Simulation summary

compound  symmetry  case  theory  computed band gap [eV]  lab value
HfPd2In  P4/mmm  +0.75% [100] uniaxial strain  MS-PBEl  0.00  unstrained HfPd2In (Heusler, Fm-3m): band gap = 0 eV (a metal, no gap)